Computed values

Within DFT-PBEsol, Ce2O2S (P-3m1) (+3% biaxial strain in the (0001) plane, other dimensions held) (remark: doubtful: the average over energy may be far from the value at the Fermi level itself, and can even change the other way) is found to have a spin polarization near the Fermi level of 93.04 %. NiF3 (Pm-3m) was studied in LDA+U (remark: doubtful), where its spin polarization near the Fermi level equals 87.63 % and its highest spin moment of any atom equals 1.310 μ_B. Within vdW-DF2, KPrS2 (R-3m) (+1.6% biaxial strain in the (0001) plane) is found to have a spin polarization near the Fermi level of 100 % and a highest spin moment of any atom of 1.932 μ_B. Within DFT-PBEsol, Mg2GdNi9 (R-3m) (remark: doubtful) is found to have a spin polarization near the Fermi level of 16.70 %. Co2RuAl4 (R3m) was studied in DFT-r2SCAN, where its spin polarization near the Fermi level equals -13.44 % and its highest spin moment of any atom equals 1.818 μ_B. Within DFT-PBEsol, MnFe5CoGe (P2/m) (+2% biaxial strain in the (100) plane) is found to have a spin polarization near the Fermi level of 1.53 %, a highest spin moment of any atom of 2.432 μ_B, an E_strained − E_unstrained of 11.66 meV atom⁻¹ and an average of the two in-plane principal stresses (tension taken as positive) of 8.035 GPa. Within rVV10, Mn2CoS2O4 (Cm) (+0.8% uniaxial strain along [010]) (remark: doubtful) is found to have a spin polarization near the Fermi level of 87.33 %. Within DFT-r2SCAN, SrCu3O4 (P4/mmm) (remark: doubtful) is found to have a spin polarization near the Fermi level of 17.27 %. Within mBEEF, TiVMo2O6 (R3) (remark: doubtful) is found to have a spin polarization near the Fermi level of -14.91 % and a highest spin moment of any atom of 1.751 μ_B. Within DFT-r2SCAN, Fe3Cu4 (R3) (on the lattice of Fe3Ni4) is found to have a spin polarization near the Fermi level of -60.94 % and a highest spin moment of any atom of 2.814 μ_B. RbCuScF6 (P312) was studied in rSCAN, where its spin polarization near the Fermi level equals -100 % and its highest spin moment of any atom equals 0.785 μ_B. KNp2Te6 (Immm) (+1% biaxial strain in the (001) plane) was studied in DFT-HSE06 (remark: doubtful: the k-points may have missed a band edge, or a crossing of bands), where its spin polarization near the Fermi level equals 67.63 % and its highest spin moment of any atom equals 3.580 μ_B. Mo8Co (I4/mmm) was studied in DFT-r2SCAN, where its spin polarization near the Fermi level equals 8.05 %. Mo4GaTe4Se4 (F-43m) was studied in DFT-PBEsol (remark: doubtful: the smearing may have much effect on the result), where its spin polarization near the Fermi level equals -5.57 % and its highest spin moment of any atom equals 0.140 μ_B. Mn3Co5Ni2 (P3m1) was studied in DFT-r2SCAN, where its spin polarization near the Fermi level equals -62.77 %. Gd2Pd6In (P-3m1) (-1.5% uniaxial strain along [0001]) was studied in DFT-r2SCAN, where its spin polarization near the Fermi level equals 9.22 %, its highest spin moment of any atom equals 7.093 μ_B, its E_strained − E_unstrained equals 0.914 meV atom⁻¹ and its uniaxial normal stress (compression negative) equals -1.035 GPa. Within DFT-PBEsol, CdCoF5 (Immm) (+2.4% shear strain between [010] and [001]) (remark: doubtful: two programs disagree under PBEsol) is found to have a spin polarization near the Fermi level of -86.25 %. Within r²SCAN+D3(BJ), NbMo2Se4Te2 (P-6m2) (+1.6% uniaxial strain along [11-20]) is found to have a spin polarization near the Fermi level of 0.44 % and a highest spin moment of any atom of 0.342 μ_B. ZrTiV2Pd12 (I4/mmm) was studied in DFT-r2SCAN (remark: doubtful: the average over energy may be far from the value at the Fermi level itself, and can even change the other way), where its spin polarization near the Fermi level equals 62.80 %. AcFeO6Cl (P312) was studied in rSCAN, where its spin polarization near the Fermi level equals -98.29 % and its highest spin moment of any atom equals 1.736 μ_B. Ba2CoZnSe6 (Fm-3m) was studied in DFT-r2SCAN, where its spin polarization near the Fermi level equals -34.37 % and its highest spin moment of any atom equals 1.067 μ_B. Within DFT-PBEsol, Pt7Ni4 (P-1) is found to have a spin polarization near the Fermi level of -32.41 % and a highest spin moment of any atom of 0.724 μ_B. Within r²SCAN-L, Magnéli phase V9O17 (-0.75% biaxial strain in the (001) plane) is found to have a spin polarization near the Fermi level of 97.38 %. PuAl (P4/mmm) was studied in DFT-PBEsol, where its spin polarization near the Fermi level equals 60.76 %, its Hill shear modulus equals 47.80 GPa, its Young's modulus (Voigt–Reuss–Hill average) equals 112.7 GPa, its highest Gamma-point phonon wavenumber of the calculated cell equals 263.6 cm-1, its highest spin moment of any atom equals 4.761 μ_B and its Poisson's ratio from the Hill-averaged bulk and shear moduli equals 0.179. Within DFT-PBEsol, Mn2RuZnC (P4/mmm) (remark: not the ground state) is found to have a spin polarization near the Fermi level of -31.77 %, a Hill shear modulus of 96.06 GPa, a Young's modulus (Voigt–Reuss–Hill average) of 250.2 GPa, a C11 of 367.0 GPa, a C12 of 129.1 GPa and a C13 of 97.93 GPa. Within DFT-PBEsol, Rh4Co4Hg4Al3Ga (P-43m) is found to have a spin polarization near the Fermi level of -17.83 % and a highest spin moment of any atom of 0.236 μ_B. Within OFR2, CaLa2RhO6 (R-3) is found to have a spin polarization near the Fermi level of -92.34 % and a highest spin moment of any atom of 0.605 μ_B. Within r²SCAN+rVV10, Co3RuNi4Si4 (Pm) is found to have a spin polarization near the Fermi level of -31.24 % and a highest spin moment of any atom of 1.303 μ_B. Within HSE03, Cr3Au (Pm-3n) (on the lattice of V3Au) (remark: doubtful) is found to have a spin polarization near the Fermi level of -20.64 %. LaSm3N4 (Pm-3m) (-3.6% uniaxial strain along [110], other dimensions held) was studied in DFT-r2SCAN, where its spin polarization near the Fermi level equals 97.82 %, its highest spin moment of any atom equals 5.045 μ_B, its E_strained − E_unstrained equals 17.36 meV atom⁻¹ and its uniaxial normal stress (compression negative) equals -9.547 GPa. Within OFR2, Ce2Se2BrCl (P-4m2) (+2% uniaxial strain along [001]) is found to have a spin polarization near the Fermi level of 99.82 %, a highest spin moment of any atom of 0.936 μ_B, an E_strained − E_unstrained of 3.037 meV atom⁻¹ and a uniaxial normal stress (compression negative) of 2.220 GPa. Within WC, Cs2KVBr6 (Fm-3m) (spins ferromagnetic) is found to have a spin polarization near the Fermi level of 100 % and a highest spin moment of any atom of 1.808 μ_B.